- NbTiMo4 (No. 65): WC+SOC near-Fermi-level density of states (DOS, window half-width ≈ 0.2 eV) 0.592 states/eV per atom
- Zr4InC2S (No. 187): DFT-r2SCAN near-Fermi-level density of states (DOS, window half-width ≈ 0.2 eV) 0.217 states/eV per atom
- La2Pd2Si (No. 71): SG4 (remark: doubtful: the average over energy may be far from the value at the Fermi level itself, and can even change the other way) near-Fermi-level density of states (DOS, window half-width ≈ 0.2 eV) 0.463 states/eV per atom
- MoIrZn (No. 99): DFT-PBEsol near-Fermi-level density of states (DOS, window half-width ≈ 0.2 eV) 0.405 states/eV per atom, G_VRH 122.8 GPa, Young's modulus E in the Hill approximation 309.8 GPa, second-order elastic constant C11 469.6 GPa, second-order elastic constant C12 83.48 GPa, second-order elastic constant C13 158.4 GPa
- TiMoS2Te2 (No. 156), sheared by +4.5% between the [11-20] and [0001] axes: vdW-DF-cx near-Fermi-level density of states (DOS, window half-width ≈ 0.2 eV) 0.424 states/eV per atom, strain energy per atom 1.168 meV/atom, tangential stress 0.383 GPa
- Pb2CaAsBr2Cl (P4/mmm), on the lattice of Pb2CaSbBr2Cl: DFT-r2SCAN near-Fermi-level density of states (DOS, window half-width ≈ 0.2 eV) 0.056 states/eV per atom
- CuAuZnPbSe4 (No. 82): BEEF-vdW near-Fermi-level density of states (DOS, window half-width ≈ 0.2 eV) 0.492 states/eV per atom
- Ag2Cu (No. 194): r2SCAN-L near-Fermi-level density of states (DOS, window half-width ≈ 0.2 eV) 0.282 states/eV per atom